r²SCAN+rVV10 gives an As_S center (site 3 of 3) in ZrPtS3Te in #156 (8.33% As doping) a unit cell dimension a of 3.721 Å, a unit cell dimension c of 11.48 Å, a doped-site bond distance d_avg, averaged over the 3 nearest neighbours of 2.504 Å and a volumetric strain based on volume per atom of -0.159 %.

DFT (r2SCAN) predicts that an Al_Zn center (site 2 of 4) in HgZn2SeTe2 in #156 (substitution level 1/12) has a unit cell dimension a of 4.360 Å, a unit cell dimension c of 21.25 Å, a doped-site bond distance d_avg, averaged over the 4 nearest neighbours of 2.669 Å and a volumetric strain based on volume per atom of 1.415 %.

DFT (r2SCAN) predicts that the Mg-Ir-Zn compound Mg2Ir3Zn3 in #38 has a unit cell dimension a of 2.866 Å, a b lattice parameter of 11.85 Å and a unit cell dimension c of 6.999 Å.

DFT (r2SCAN) gives Ti5Al2C2N in #166 a unit cell dimension a of 3.040 Å and a unit cell dimension c of 48.20 Å.